First-principles data

Compound & Symmetry & System & Functional & Remark & Result \\
\hline
Pd14InSb & P4/mmm & neutral In-on-Pd antisite (site 4 of 5), 32-atom cell & HSE & - & density of states within about 0.4 eV of the Fermi energy 0.571 states/eV per atom \\
BiInO$_{2}$ & R$\bar{3}$m & - & GGA-PBEsol & doubtful & density of states within about 0.4 eV of the Fermi energy 0.201 states/eV per atom \\
ZrMoZn4 & F-43m & neutral Zn-on-Zr antisite, 24-atom cell & LDA & - & density of states within about 0.4 eV of the Fermi energy 0.716 states/eV per atom \\
Bi$_{6}$In$_{8}$Mg & R$\bar{3}$ & - & BEEF-vdW & - & density of states within about 0.4 eV of the Fermi energy 0.447 states/eV per atom \\
Pt2NiCu5 & Pmmm & neutral Cu vacancy (site 3 of 4), 32-atom cell & r2SCAN+SOC & - & density of states within about 0.4 eV of the Fermi energy 0.846 states/eV per atom \\
MoReS$_{2}$Te$_{2}$ & Imm2 & neutral missing Mo atom (V$_\text{Mo}$), supercell size: 24 atoms & GGA-PBEsol & - & density of states within about 0.4 eV of the Fermi energy 0.439 states/eV per atom \\
Al$_{7}$Ni & Fm$\bar{3}$m & substitutional Sn impurity at the Al site (Sn$_\text{Al}$) (next to 12 Al), 1 of 28 replaced & HSE12s & - & density of states within about 0.4 eV of the Fermi energy 0.346 states/eV per atom \\
Ti3Pt2PdZnIn2 & Amm2 & neutral Zn-on-Ti antisite (site 2 of 2), 27-atom cell & HSE & - & density of states within about 0.4 eV of the Fermi energy 0.493 states/eV per atom \\
Pt$_{3}$V & Pm$\bar{3}$m & substitutional Ti impurity at the vanadium site (Ti$_\text{V}$), 1 of 8 replaced & HSE & - & density of states within about 0.4 eV of the Fermi energy 0.438 states/eV per atom; spin polarization near the Fermi level 33.52 %; total spin moment m$_{s}$ of the cell 9.277 μB; largest local spin magnetic moment μ$_{spin}$ 1.906 μB \\
3C-silver & - & substitutional W (W$_\text{Ag}$), 1 of 27 replaced & HSE & doubtful & density of states within about 0.4 eV of the Fermi energy 0.353 states/eV per atom \\
Fe$_{4}$Si$_{4}$Y$_{3}$ & I$\bar{4}$3m & - & HISS & - & density of states within about 0.4 eV of the Fermi energy 0.480 states/eV per atom \\
Bi2Te3-type In2Te3 & R-3m & Ge substituting for In, 1 in 14 & HSE03 & - & density of states within about 0.4 eV of the Fermi energy 0.283 states/eV per atom \\
Ge$_{3}$RuV$_{12}$ & Pmmm & neutral Ge-on-vanadium antisite (Ge$_\text{V}$) (site 1 of 5), supercell size: 32 atoms & HSE & - & density of states within about 0.4 eV of the Fermi energy 0.611 states/eV per atom \\
Ni3N & P6322 & - & r2SCAN+rVV10 & - & density of states within about 0.4 eV of the Fermi energy 0.655 states/eV per atom \\
Ta4VMoC4 & P-1 & Sc substituting for Ta (site 2 of 2), 1 in 12 & r²SCAN & - & density of states within about 0.4 eV of the Fermi energy 0.483 states/eV per atom \\
orthorhombic PdTi martensite & - & - & SG4 & - & density of states within about 0.4 eV of the Fermi energy 1.192 states/eV per atom \\
Al4Zr2C5 & C2/m & Br substituting for C (next to 6 Zr), 1 in 15 & LDA & - & density of states within about 0.4 eV of the Fermi energy 0.191 states/eV per atom \\
AgLa$_{3}$Pd$_{2}$ & R$\bar{3}$c & neutral missing La atom (V$_\text{La}$), supercell size: 24 atoms & HSE & - & density of states within about 0.4 eV of the Fermi energy 0.703 states/eV per atom \\
Cu2Cr3TaS8 & P2/m & Co substituting for Cu, 1 in 4 & HSE & not the ground state & density of states within about 0.4 eV of the Fermi energy 0.017 states/eV per atom; total spin moment m$_{s}$ of the cell 20 μB; largest local spin magnetic moment μ$_{spin}$ 2.959 μB \\
Cu$_{4}$Hf$_{2}$Si$_{4}$Ti & C2/m & neutral Cu-on-Si antisite (Cu$_\text{Si}$) (next to 2 Cu, 4 Hf, 1 Si and 2 Ti), supercell size: 33 atoms & GGA-PBEsol & - & density of states within about 0.4 eV of the Fermi energy 0.410 states/eV per atom \\
Ti2CoCu2 & I4/mmm & - & r²SCAN & - & density of states within about 0.4 eV of the Fermi energy 0.950 states/eV per atom \\
Y4Pd3Cu & Pmm2 & neutral Y vacancy (next to 1 Cu and 6 Pd), 32-atom cell & OFR2 & - & density of states within about 0.4 eV of the Fermi energy 0.686 states/eV per atom \\
CaSb$_{2}$Ti & R$\bar{3}$m & substitutional Hf impurity at the Ti site (Hf$_\text{Ti}$), 25% Hf doping & r2SCAN+SOC & - & density of states within about 0.4 eV of the Fermi energy 0.381 states/eV per atom \\
MoS$_{2}$Se$_{2}$Ta & P3m1 & - & HISS & - & density of states within about 0.4 eV of the Fermi energy 0.282 states/eV per atom \\